Simulation summary

[r2SCAN+rVV10] amorphous Sn80Al20 oxide (remark: a learned potential made the glass): isochoric specific heat capacity from harmonic phonons at 100 K = 0.157 kJ/(kg K), isochoric specific heat capacity from harmonic phonons at 150 K = 0.242 kJ/(kg K), isochoric specific heat capacity from harmonic phonons at 200 K = 0.312 kJ/(kg K), isochoric specific heat capacity from harmonic phonons at 250 K = 0.365 kJ/(kg K), isochoric specific heat capacity from harmonic phonons at 300 K = 0.405 kJ/(kg K), isochoric specific heat capacity from harmonic phonons at 400 K = 0.457 kJ/(kg K)
[r2SCAN+rVV10] amorphous Hf60Al16Zr16Si8 oxide (remark: a learned potential made the glass): isochoric specific heat capacity from harmonic phonons at 500 K = 0.401 kJ/(kg K), isochoric specific heat capacity from harmonic phonons at 600 K = 0.417 kJ/(kg K)
[r2SCAN+rVV10] La2O3-doped HfO2 glass (11.7 mol% La2O3) (remark: a learned potential made the glass): isochoric specific heat capacity from harmonic phonons at 100 K = 0.124 kJ/(kg K), isochoric specific heat capacity from harmonic phonons at 150 K = 0.181 kJ/(kg K), isochoric specific heat capacity from harmonic phonons at 200 K = 0.224 kJ/(kg K), isochoric specific heat capacity from harmonic phonons at 250 K = 0.256 kJ/(kg K), isochoric specific heat capacity from harmonic phonons at 300 K = 0.280 kJ/(kg K), isochoric specific heat capacity from harmonic phonons at 400 K = 0.309 kJ/(kg K)
[r2SCAN+rVV10] Si0.62Al0.38O0.72N0.72 glass (remark: a learned potential made the glass): isochoric specific heat capacity from harmonic phonons at 100 K = 0.201 kJ/(kg K), isochoric specific heat capacity from harmonic phonons at 150 K = 0.361 kJ/(kg K), isochoric specific heat capacity from harmonic phonons at 200 K = 0.504 kJ/(kg K), isochoric specific heat capacity from harmonic phonons at 250 K = 0.627 kJ/(kg K), isochoric specific heat capacity from harmonic phonons at 300 K = 0.729 kJ/(kg K), isochoric specific heat capacity from harmonic phonons at 400 K = 0.880 kJ/(kg K)
[r2SCAN] amorphous Fe65B25Ta10 (remark: a learned potential made the glass): isochoric specific heat capacity from harmonic phonons at 100 K = 0.188 kJ/(kg K), isochoric specific heat capacity from harmonic phonons at 150 K = 0.266 kJ/(kg K), isochoric specific heat capacity from harmonic phonons at 200 K = 0.315 kJ/(kg K), isochoric specific heat capacity from harmonic phonons at 250 K = 0.346 kJ/(kg K), isochoric specific heat capacity from harmonic phonons at 300 K = 0.368 kJ/(kg K), isochoric specific heat capacity from harmonic phonons at 400 K = 0.392 kJ/(kg K)
[r2SCAN] Co64Fe19B17 glass (remark: a learned potential made the glass; some cells are partly ordered): isochoric specific heat capacity from harmonic phonons at 500 K = 0.472 kJ/(kg K), isochoric specific heat capacity from harmonic phonons at 600 K = 0.479 kJ/(kg K)
[r2SCAN+rVV10] amorphous Hf80Al20 oxynitride with 50% N (remark: a learned potential made the glass): isochoric specific heat capacity from harmonic phonons at 500 K = 0.323 kJ/(kg K), isochoric specific heat capacity from harmonic phonons at 600 K = 0.336 kJ/(kg K)
[r2SCAN+rVV10] Ga0.41In0.32Zn0.27O1.365 glass (remark: a learned potential made the glass): isochoric specific heat capacity from harmonic phonons at 500 K = 0.507 kJ/(kg K), isochoric specific heat capacity from harmonic phonons at 600 K = 0.522 kJ/(kg K)
[r2SCAN+rVV10] amorphous Hf73Lu27 oxide (remark: a learned potential made the glass): isochoric specific heat capacity from harmonic phonons at 100 K = 0.118 kJ/(kg K), isochoric specific heat capacity from harmonic phonons at 150 K = 0.171 kJ/(kg K), isochoric specific heat capacity from harmonic phonons at 200 K = 0.213 kJ/(kg K), isochoric specific heat capacity from harmonic phonons at 250 K = 0.243 kJ/(kg K), isochoric specific heat capacity from harmonic phonons at 300 K = 0.266 kJ/(kg K), isochoric specific heat capacity from harmonic phonons at 400 K = 0.294 kJ/(kg K)
[r2SCAN+rVV10] Se47S22Ge20Ag11 glass (remark: a learned potential made the glass): isochoric specific heat capacity from harmonic phonons at 500 K = 0.344 kJ/(kg K), isochoric specific heat capacity from harmonic phonons at 600 K = 0.347 kJ/(kg K)
[r2SCAN+rVV10] amorphous Al41B37Mg22 oxide (remark: a learned potential made the glass): isochoric specific heat capacity from harmonic phonons at 500 K = 1.10 kJ/(kg K), isochoric specific heat capacity from harmonic phonons at 600 K = 1.17 kJ/(kg K)
[r2SCAN+rVV10] Se88P12 glass (remark: a learned potential made the glass): isochoric specific heat capacity from harmonic phonons at 500 K = 0.333 kJ/(kg K), isochoric specific heat capacity from harmonic phonons at 600 K = 0.335 kJ/(kg K)
[r2SCAN] Ni66Si34 glass (remark: a learned potential made the glass): isochoric specific heat capacity from harmonic phonons at 500 K = 0.494 kJ/(kg K), isochoric specific heat capacity from harmonic phonons at 600 K = 0.501 kJ/(kg K)
[r2SCAN+rVV10] ZnO-In2O3-Al2O3 glass (26.2 mol% In2O3 and 8.1 mol% Al2O3, balance ZnO) (remark: a learned potential made the glass): isochoric specific heat capacity from harmonic phonons at 100 K = 0.201 kJ/(kg K), isochoric specific heat capacity from harmonic phonons at 150 K = 0.288 kJ/(kg K), isochoric specific heat capacity from harmonic phonons at 200 K = 0.355 kJ/(kg K), isochoric specific heat capacity from harmonic phonons at 250 K = 0.404 kJ/(kg K), isochoric specific heat capacity from harmonic phonons at 300 K = 0.439 kJ/(kg K), isochoric specific heat capacity from harmonic phonons at 400 K = 0.483 kJ/(kg K)
[r2SCAN+rVV10] SiO2-Ta2O5-ZrO2 glass (28.6 mol% ZrO2 and 19 mol% Ta2O5, balance SiO2) (remark: a learned potential made the glass): isochoric specific heat capacity from harmonic phonons at 500 K = 0.523 kJ/(kg K), isochoric specific heat capacity from harmonic phonons at 600 K = 0.548 kJ/(kg K)
[r2SCAN+rVV10] amorphous In71Al22Zn7 oxide (remark: a learned potential made the glass): isochoric specific heat capacity from harmonic phonons at 500 K = 0.477 kJ/(kg K), isochoric specific heat capacity from harmonic phonons at 600 K = 0.493 kJ/(kg K)
[r2SCAN] amorphous Fe72Co17P11 (remark: a learned potential made the glass; some cells are partly ordered): isochoric specific heat capacity from harmonic phonons at 500 K = 0.449 kJ/(kg K), isochoric specific heat capacity from harmonic phonons at 600 K = 0.454 kJ/(kg K)
[r2SCAN+rVV10] amorphous Ga65In27Zn8 oxide (remark: a learned potential made the glass): isochoric specific heat capacity from harmonic phonons at 100 K = 0.191 kJ/(kg K), isochoric specific heat capacity from harmonic phonons at 150 K = 0.282 kJ/(kg K), isochoric specific heat capacity from harmonic phonons at 200 K = 0.353 kJ/(kg K), isochoric specific heat capacity from harmonic phonons at 250 K = 0.406 kJ/(kg K), isochoric specific heat capacity from harmonic phonons at 300 K = 0.445 kJ/(kg K), isochoric specific heat capacity from harmonic phonons at 400 K = 0.495 kJ/(kg K)
[r2SCAN] Zr66Ni34 glass (remark: a learned potential made the glass): isochoric specific heat capacity from harmonic phonons at 500 K = 0.306 kJ/(kg K), isochoric specific heat capacity from harmonic phonons at 600 K = 0.308 kJ/(kg K)
[r2SCAN] Zr65Cu35 glass (remark: a learned potential made the glass): isochoric specific heat capacity from harmonic phonons at 100 K = 0.219 kJ/(kg K), isochoric specific heat capacity from harmonic phonons at 150 K = 0.261 kJ/(kg K), isochoric specific heat capacity from harmonic phonons at 200 K = 0.279 kJ/(kg K), isochoric specific heat capacity from harmonic phonons at 250 K = 0.288 kJ/(kg K), isochoric specific heat capacity from harmonic phonons at 300 K = 0.293 kJ/(kg K), isochoric specific heat capacity from harmonic phonons at 400 K = 0.298 kJ/(kg K)
[r2SCAN+rVV10] Se66Sb24Ge10 glass (remark: a learned potential made the glass): isochoric specific heat capacity from harmonic phonons at 100 K = 0.206 kJ/(kg K), isochoric specific heat capacity from harmonic phonons at 150 K = 0.240 kJ/(kg K), isochoric specific heat capacity from harmonic phonons at 200 K = 0.256 kJ/(kg K), isochoric specific heat capacity from harmonic phonons at 250 K = 0.265 kJ/(kg K), isochoric specific heat capacity from harmonic phonons at 300 K = 0.269 kJ/(kg K), isochoric specific heat capacity from harmonic phonons at 400 K = 0.275 kJ/(kg K)
[r2SCAN+rVV10] Si0.5Se0.5 glass (remark: a learned potential made the glass): isochoric specific heat capacity from harmonic phonons at 500 K = 0.441 kJ/(kg K), isochoric specific heat capacity from harmonic phonons at 600 K = 0.449 kJ/(kg K)
[r2SCAN+rVV10] Ti0.85Te0.15O2 glass (remark: a learned potential made the glass): isochoric specific heat capacity from harmonic phonons at 500 K = 0.716 kJ/(kg K), isochoric specific heat capacity from harmonic phonons at 600 K = 0.743 kJ/(kg K)
[r2SCAN+rVV10] Li2O-doped SiO2 glass (9.3 mol% Li2O) (remark: a learned potential made the glass): isochoric specific heat capacity from harmonic phonons at 500 K = 1.03 kJ/(kg K), isochoric specific heat capacity from harmonic phonons at 600 K = 1.10 kJ/(kg K)